Crystal, Space group, Theory, Mean Bader basin volume (H) [Å³], Mean Bader basin volume (Si) [Å³], Mean Bader basin volume (C) [Å³], Mean Bader basin volume (O) [Å³], Mean Bader basin volume (Te) [Å³], Mean Bader basin volume (F) [Å³]
C3H9F5OSiTe, "P21/c, no. 14", r²SCAN+rVV10, 6.9, 4.2, 14.4, 16.4, 7.8, 16.5